First-principles data

Compound & Symmetry & Case & Method & Result \\
\hline
NbP$_{2}$Ta & Imm2, no. 44 & +1% [010] uniaxial strain & PBEsol & longest P bond length in the first coordination shell 2.528 Å; average Poisson strain -0.320 % \\
MoP$_{4}$Ta$_{2}$V & Pm, no. 6 & -2% [010] uniaxial strain & PBE & longest P bond length in the first coordination shell 2.936 Å; average Poisson strain 0.423 % \\
As$_{2}$In$_{3}$P & Pmm2, no. 25 & +1% biaxial strain parallel to (001) & r2SCAN & longest P bond length in the first coordination shell 2.589 Å; (001) out-of-plane strain -1.103 % \\
As$_{2}$Nb$_{3}$P$_{4}$Ta$_{3}$ & Cm, no. 8 & -2% biaxial strain parallel to (001) & PBE & longest P bond length in the first coordination shell 2.567 Å; (001) out-of-plane strain 1.822 % \\
B$_{4}$N$_{3}$P & Cm, no. 8 & +0.75% biaxial strain parallel to (001) & PBEsol & longest P bond length in the first coordination shell 1.865 Å; (001) out-of-plane strain -0.362 % \\
AsGa$_{4}$PSb$_{2}$ & Cm, no. 8 & -3% biaxial strain parallel to (001) & PBE & longest P bond length in the first coordination shell 2.430 Å; (001) out-of-plane strain 2.104 % \\
Cd$_{4}$ClIP$_{6}$ & C2, no. 5 & +0.8% biaxial strain parallel to (010) & r2SCAN & longest P bond length in the first coordination shell 2.201 Å; (010) out-of-plane strain -0.662 % \\
TaReMo2P4 & Pmm2 & +1% biaxial strain in the (001) plane & PBE & longest P bond length in the first coordination shell 2.525 Å; (001) out-of-plane strain -0.927 % \\
AlAs$_{3}$In$_{3}$P & Pm, no. 6 & pressure: 4.5 GPa & PBE & longest P bond length in the first coordination shell 2.540 Å; change in cell volume -6.573 % \\
AsNb$_{4}$P$_{3}$ & C2, no. 5 & +2.25% biaxial strain parallel to (010) & PBEsol & longest P bond length in the first coordination shell 2.591 Å; (010) out-of-plane strain -1.947 % \\
Ga3Al2P5 & Cm & -1% uniaxial strain along [100] & LDA & longest P bond length in the first coordination shell 2.350 Å; average Poisson strain 0.218 % \\
P2Se3 & P21/c & -1.2% uniaxial strain along [100] & PBE+D3(BJ) & longest P bond length in the first coordination shell 2.349 Å; average Poisson strain 0.122 % \\